Calculated properties

crystal & space group & system & method & remark & result \\
\hline
a-InGaZnO (In:Ga:Zn = 1:3:2) & - & Ga atom (bonded to 4 O; 2.83 Å from the defect) at an O vacancy (charge +2; the missing O was bonded to 3 Ga; nearest metals Ga at 2.3 Å, Ga at 2.6 Å, Ga at 2.8 Å, Ga at 2.8 Å and Zn at 2.9 Å) & DFT (r2SCAN) & not checked against measurements; a learned potential made the glass; without the cell's charged background, about 0.2 eV higher per unit of positive charge; with the core hole its sign may differ & initial-state chemical shift of the Ga 1s binding energy from its mean in the defect-free film -0.07 eV; defect-induced initial-state shift in the Ga 1s binding energy of the same atom 0.31 eV \\
rhombohedral lanthanum aluminate & R$\bar{3}$c & F$_\text{O}$–H$_\text{i}$ complex, charge-state-specific ground-state geometry & DFT (r2SCAN) & rough, as the host's stress is far from linear; the pair may not be bound; not checked against measurements & relaxation volume (charge state +2, electron reservoir at the VBM) 5.2 Å3; relaxation volume ΔV$_{rel}$ of the +2 charge state, Fermi energy at the conduction band edge 3.3 Å3; slope of defect formation energy vs. (001) biaxial tensile strain, charge state +2, Fermi level at VBM -105 meV/%; strain sensitivity of the defect formation energy under [100] uniaxial tensile stress, signed minimum over orientations (q = +2, Fermi level at VBM) -66 meV/%; max ∂E$_{form}$/∂ε for [100] uniaxial stress, tension positive, maximum taken over orientations, charge state q = +2, ε$_F$ = VBM 45 meV/% \\
Si(100) 2×1 with both atoms of every dimer bearing one F & - & etch step (*Si)SiF3 → *SiF + SiF2(g) (SiF2 leaving; once the site has reacted with 2 F2), surface area of 1.18 nm² per cell & r²SCAN+rVV10 & this method missed its lab check on desorption & E$_{rxn}$ to the isolated products 2.53 eV; product desorption energy 0.38 eV \\
amorphous In-Zn oxide (In:Zn = 1:3) & - & metal atom (of those within 4 Å) whose 1s level changes most at interstitial H (charge +1) & DFT (r2SCAN) & such values missed their lab check; a learned potential made the glass; some sites include a lasting rearrangement of the glass & absolute ⁶⁷Zn C_Q (mean of 15 sites where that metal is Zn) 24.7 MHz; smallest absolute ⁶⁷Zn NQCC (C_Q) of 15 sites with Zn in that position 7.5 MHz; maximum magnitude of the ⁶⁷Zn quadrupolar coupling constant C_Q over 15 sites where that atom is Zn 41.9 MHz; standard deviation (1σ) of the magnitude of the ⁶⁷Zn quadrupolar coupling constant C_Q over 15 Zn sites 10.9 MHz \\
a-InGaZnO (In:Ga:Zn = 4:2:3) & - & Zn atom (bonded to 4 O; 3.99 Å from the defect) at interstitial H (charge +1; as a hydroxyl; nearest metals Zn at 2.2 Å, Zn at 2.6 Å, In at 2.6 Å, In at 2.7 Å and In at 2.8 Å) & LAK on r²SCAN geometries & such values missed their lab check; a learned potential made the glass & ⁶⁷Zn quadrupolar coupling constant C_Q -18.2 MHz \\
pristine Ru(0001) & - & reaction Ru(chd)(CO)3 → Ru(chd)(CO)2* + CO* (Ru(chd)(CO)3 = tricarbonyl(1,3-cyclohexadiene)ruthenium) at a full inhibitor layer of butanal (bound by butanal → C4H7O* + ½ H2; 3.8 per nm²), less one molecule per cell,, A = 1.57 nm² per cell & optB88-vdW//r²SCAN+rVV10 & not checked against measurements; the inhibitors move aside, over an unknown barrier & energy of the adsorbed products relative to the separated reactants -2.75 eV \\
monoclinic HfO2 & P21/c & interstitial Hf, net spin 1 μB at charge +1 and 0 μB at charge 0, in a metastable form at charge 0 & hybrid DFT (HSE06) & the host also self-traps holes; such energies were too low in their lab check & vertical transition energy for radiative hole capture, initial charge state 0 4.12 eV; vertical photoionization energy for hole emission from charge state +1 5.52 eV \\
non-crystalline SiO$_2$ with 4.1 surface OH per nm² & - & reaction O-H* + Si(nPr)(OMe)3 → O-Si(OMe)3* + C3H8 (first ligand exchange), A = 1.45 nm² per surface cell & r²SCAN+rVV10 & one patch of a glass that a learned potential made & product-state bond length of the newly formed Si–O bond 1.61 Å \\
amorphous SiOCN with 11% H (modelled as Si40O40N18C10H14) & - & reaction Si-C + HF → Si-F + H-C of one molecule with one Si-C bond, at one 1.98 Å bond picked for a low transition state, with the attacked Si bonded to 2 O, 1 N and 1 C, and the leaving C to 2 H and 2 Si at angles of 97°, 109° and 140° to the bond, at the transition state & r²SCAN+rVV10 & the glass is a bond-switching model & imaginary vibrational frequency with the remaining glass atoms frozen 627 cm-1; Si–C distance (attacked atom to leaving atom) 2.29 Å; internuclear distance r between the attacked silicon and the fluorine of the attacking molecule 2.02 Å; distance d(F–H) between the molecule's F and the H being transferred 1.07 Å; distance between the leaving-group carbon and the transferring hydrogen 1.58 Å \\
H interstitial near the interfaces of a Hf$_{0.5}$Zr$_{0.5}$O$_2$/SiO$_2$/Si(001) gate stack & - & 1.0 Å from interface 1 into the Si, upper Si(001)–SiO$_2$ interface, q = +1: bonded to 2 Si, q = -1: bonded to 1 Si & TASK & one site in one model; a metastable level in HSE06; a lower state of another sort isn't counted; the same calculation in HSE06 missed its lab check & thermodynamic transition level ε(+1/0) relative to the Si valence band maximum 0.94 eV \\
amorphous gallium zinc oxide with an atomic Ga:Zn ratio of 5:1 & - & O vacancy (charge +1; the missing O was bonded to 2 Ga and 1 Zn; nearest metals Ga at 1.9 Å, Ga at 1.9 Å, Zn at 2.6 Å, Ga at 3.1 Å and Ga at 3.3 Å) & LAK on r²SCAN geometries & not checked against measurements; a learned potential made the glass; this form is never the stable one in HSE06 & In, Ga and H hyperfine-induced ESR width (SD of the full spectrum about its centre) 40.5 mT; square root of the second central moment of the full EPR spectrum due to In, Ga and H hyperfine interactions without the nucleus contributing most 26.8 mT; fractional spin participation ratio in a supercell of approximately 170 atoms 0.049 \\
amorphous InGaZnO4 & - & O atom (bonded to 2 In and 1 Ga; 3.48 Å from the defect) at interstitial H (charge -1; as a hydroxyl; nearest metals Zn at 2.6 Å, Zn at 2.7 Å, In at 2.7 Å, In at 2.9 Å and Zn at 3.4 Å) & DFT (r2SCAN) & such values missed their lab check; a learned potential made the glass; it may ionize in a larger cell; metals trap two of the electrons, and in HSE06 such forms are almost never as stable as charge +1 & ¹⁷O quadrupolar coupling constant C_Q 5.86 MHz; asymmetry parameter η of the electric field gradient tensor 0.33 \\
gas-phase DEA channel Mo(NH$_2$)$_2$ + e⁻ → Mo(NH$_2$)⁻ + NH$_2$ & - & - & ωB97M-V//ωB97X-D3(BJ) & not checked against measurements & thermodynamic threshold (T = 0 K) 2.99 eV \\
unpassivated, adsorbate-free Si(001) surface, 2×1 & - & reaction BH3(g) → BH2* + H* (dissociative adsorption; BH2 goes to the Ge atom and H to the Si atom) at the two atoms of one dimer (bare Si and bare Ge), A = 2.36 nm² per surface cell & rev-vdW-DF2//r²SCAN+rVV10 & not checked against measurements; other bonds change too & energy change on going from the separated reactants to the product -1.72 eV \\
hydroxylated α-Al$_2$O$_3$ (0001) facet with bridge-bonded OH at a surface concentration of 15.3/nm² & - & surface O atom (bonded to H and 2 Al, and to Al of the adsorbate; donating 2 H bonds to O; 0.2 Å above the adsorbate-free surface's top heavy atom) beside intact adsorbed AlMe2F, at a coverage of 0.73/nm² & HSE06 ΔSCF on r²SCAN+rVV10 geometries & its lab check passed, but had no case like this & BE(O 1s) relative to E$_{vac}$ of the surface prior to adsorption (single-line experimental calibration) 536.47 eV; XPS chemical shift of O 1s from the substrate component 2.31 eV \\
RhSi (rhodium silicide) & P2$_1$3 & Rh–vacancy pair on the Si sublattice & RPBE & the same calculation in r2SCAN missed its lab check on diffusion in compounds & effective defect formation energy in the stoichiometric compound at 300 °C 2.74 eV \\
Ru_4 cluster adsorbed on Ti(0001) & - & lowest-energy structure found, unreacted with the surface & DFT-PBEsol & the same calculation in r2SCAN+rVV10 missed its lab check; the program warned about an electronic state; the slab's magnetism may be an artefact & formation energy per atom relative to the bulk metal -0.13 eV; binding energy per atom relative to free atoms (positive = bound) 7.89 eV; binding energy relative to separate adsorbed clusters of 2 and 2 atoms (positive if bound) 0.03 eV \\
polar orthorhombic (Pca21) ZrO2 with Sr on 3.12% of the cation sites and compensating vacancies on 1.56% of the O sites & - & (001) film at +2% biaxial strain, one quasi-random Zr31SrO63 cell, single domain, axis 1 the long one and 3 along the polarization as counted from fluorite & DFT (LDA) & not checked against measurements & 33 component of the piezoelectric stress tensor e -2.24 C m⁻²; 31 component of the piezoelectric stress tensor e -2.04 C m⁻²; 32 component of the piezoelectric stress tensor e -1.99 C m⁻²; 15 component of the piezoelectric stress tensor e -0.41 C m⁻²; 24 component of the piezoelectric stress tensor e 0.56 C m⁻² \\
Mo (molybdenum) & Im$\bar{3}$m & exchange of a solute Hf atom with a neighboring Mo vacancy, 2.73 Å hop along (0.5, 0.5, 0.5) in fractional coordinates & PBEsol + a wind-force scattering model & the same calculation in r2SCAN missed its lab check; its sign is often wrong in transition metals & electron-wind coefficient K = Z*$_{wind}$ ρ for current along the jump (negative for a push along the electron flow) 72 μΩ cm \\
gaseous MnBr(CO) & - & name: bromo(carbonyl)manganese & ωB97M-V//ωB97X-D3(BJ) & - & lowest-energy spin multiplicity 5 \\
reaction Ir(EtCp)* → Ir* + (EtCp)* on Al/Ir-terminated IrAl(110) & - & - & RPBE//rev-vdW-DF2 & the barrier may be too low, as DFT didn't follow the whole path; a much lower path may exist; DFT didn't follow the whole path & transition-state energy relative to the adsorbed reactant 2.79 eV \\
zincblende boron phosphide & F$\bar{4}$3m & Na$_\text{i}$ defect, net charge +1 per defect, number density 1 x 10^20/cm^3, scattering by free charge carriers excluded & PBEsol (partly with r²SCAN force constants) + T-matrix and Boltzmann transport & the same calculation in r2SCAN missed its lab check on dopants that give free carriers & average phonon-defect scattering rate at 1.5 THz due to force-constant changes only 0.036 ns⁻¹; average phonon-defect scattering rate at 2 THz due to force-constant changes only 0.11 ns⁻¹; average phonon-defect scattering rate at 3 THz due to force-constant changes only 0.61 ns⁻¹; average phonon-defect scattering rate at 4 THz due to force-constant changes only 2.1 ns⁻¹; average phonon-defect scattering rate at 6 THz due to force-constant changes only 16 ns⁻¹; average phonon-defect scattering rate at 8 THz due to force-constant changes only 73 ns⁻¹ \\
β-ZrF$_4$ (100) facet & - & reaction Zr(HCOO)3* + F* + HCOOH(g) → Zr(HCOO)4* + HF(g) at a top Zr atom (originally bonded to 6 F), surface area of 1.54 nm² per cell & HSE06-D3(BJ)//r²SCAN+rVV10 & not checked against measurements; a state may be metastable & reaction energy for uptake of the ligand 0.78 eV \\
gas-phase reaction Hf(CH2Ph)Cl3 → HfCl3 + CH2Ph & - & - & r²SCAN-D4//PBE0-D3(BJ) & not checked against measurements & DH_298 (bond dissociation enthalpy) 261.0 kJ mol⁻¹ \\
gas-phase electron-impact dissociative ionization CH$_3$CHF + e⁻ → H⁺ + CH$_3$CF + 2e⁻ & - & parent molecule: 1-fluoroethyl radical & CCSD(T)//ωB97X-D3(BJ) & not checked against measurements & thermodynamic threshold (T = 0 K) 17.31 eV \\
RuAl & Pm-3m & free-standing 1.04 nm thick (100) film, 7 atomic layers, both faces Al-terminated, with 5.6 N atoms/nm² adsorbed in an ordered layer on the top face, 300 K, current along [010] & DFT (r2SCAN) & not checked against measurements & ballistic conductance per unit width at E − E$_F$ = -0.2 eV 9.67 G₀/nm; ballistic conductance per unit width at E − E$_F$ = -0.1 eV 8.29 G₀/nm; ballistic conductance per unit width at E − E$_F$ = +0.1 eV 7.22 G₀/nm; ballistic conductance per unit width at E − E$_F$ = +0.2 eV 6.71 G₀/nm \\
[RuF(OH)$_3$(H$_2$O)$_2$] = [RuF(OH)$_4$(H$_2$O)]⁻ + H⁺ in aqueous solution & - & - & PBE0-D3(BJ)/SMD//B3LYP-D4 with 12 explicit outer waters & the same calculation in ωB97M-V/SMD missed its lab check; the method's mean absolute error on like measurements is 2.2 log units; a structure keeps a stray imaginary mode & ionisation constant pKa at 25 °C 4.5 \\
4H-silicon carbide & P6$_3$mc & Re$_\text{Si}$ defect, hexagonal Si site, spin moment 1 μB in charge state 0 and 0 μB in charge state -1 & HSE06 + one-dimensional multiphonon theory & such values missed their lab check badly, and real capture can be far faster & electron-capture cross section of the 0 charge state at room temperature, direct multiphonon process 6.1e-17 cm²; electron-capture cross section of the 0 charge state at 150 K, direct multiphonon process 6.9e-17 cm²; electron-capture cross section of the 0 charge state at 450 K, direct multiphonon process 6.4e-17 cm²; direct multiphonon rate coefficient for electron capture at room temperature into the defect with initial charge q = 0 1.2e-09 cm³/s; local Arrhenius activation energy of the electron-capture cross-section σ$_n$ at about 300 K, trap charge 0 before capture 0.00 eV \\
bare Mo(110) versus amorphous SiO2 with 4.1 OH per nm² & - & initial uptake of bis(tert-butylimido)bis(dimethylamido)molybdenum with no inhibitor, precursor at 10 Pa & transition-state theory on r²SCAN+rVV10 (no better than guessing on published processes) & this method missed its lab check on sticking probabilities; first steps on ideal surfaces, not a film's selectivity; one patch of a glass that a learned potential made; the slab has a lower form; this approach missed its lab check on selectivity; uptake on Mo(110) may be too high; uptake on SiO2 may be too high & base-10 logarithm of the uptake rate on Mo(110) relative to SiO$_2$ at 150 °C 0.0; base-10 logarithm of the uptake rate on Mo(110) relative to SiO$_2$ at 250 °C 0.0; base-10 logarithm of the uptake rate on Mo(110) relative to SiO$_2$ at 350 °C 0.0 \\
MoSi$_2$ (molybdenum disilicide) & I4/mmm & Au diffusing by the vacancy mechanism, replacing molybdenum, with a molybdenum-site vacancy as its partner & DFT (r2SCAN) & - & Q$_{Bader}$(Au), lowest-energy state -0.87 e; Au magnetic moment in the lowest-energy configuration 0.0 μ_B; ground-state relaxation volume 2.7 Å3; shortest Au-Si distance in the lowest-energy state 2.66 Å; shortest Au-Mo distance in the lowest-energy state 3.21 Å \\
AlI adsorbed on Al/Sc-terminated Al3Sc(111) & - & - & rev-vdW-DF2 & - & shortest bond from adsorbate Al to surface Al 2.60 Å; adsorbate Al–I bond length 2.52 Å \\
gas-phase reaction TiCl3(NEt2) → TiCl3(NHEt) + C2H4 & - & - & r²SCAN-D4//PBE0-D3(BJ) & not checked against measurements & enthalpy change of the reaction at 298 K 91.7 kJ mol⁻¹ \\